DFT results

Zr₂VAl₃ (No. 166), silicon substitutional on aluminum, 1 in 12
functional: r²SCAN
mean density of states in a window of roughly ±0.4 eV centred on E_F: 0.806 states/eV per atom

AlB2-type plutonium diboride (No. 191), nitrogen substitutional on boron, 1 in 24
functional: GGA-PBEsol
remark: not the ground state
ΔE_sub: -0.2 eV

Al₃B₂N₄P (No. 44)
functional: r²SCAN
enthalpy of formation: -1.0 eV atom⁻¹

Sc₆Te₄S (No. 12)
functional: PET-OMat-S (machine-learned potential)
enthalpy of formation: -1.1 eV atom⁻¹

Ba2GaTe4 (P21/m), neutral H interstitial, 28-atom cell
functional: r²SCAN
remark: doubtful
mean density of states in a window of roughly ±0.4 eV centred on E_F: 0.107 states/eV per atom

TaNb₃As₂P₂ (No. 5), neutral vacant phosphorus site, 32-atom cell
functional: HSE
mean density of states in a window of roughly ±0.4 eV centred on E_F: 0.284 states/eV per atom

LaYO₄ (No. 8)
functional: r²SCAN
lattice parameter along the a axis: 6.660 Å
b: 3.981 Å
c: 6.462 Å
ρ_calc: 5.712 g/cm3
average nearest-neighbor distance ⟨d_NN⟩: 2.027 Å
lattice angle β of the conventional cell: 98.01 deg

C15 NbCr2 (Fd-3m), V substituting for Cr, 1 in 16
functional: LAK
mean density of states in a window of roughly ±0.4 eV centred on E_F: 0.891 states/eV per atom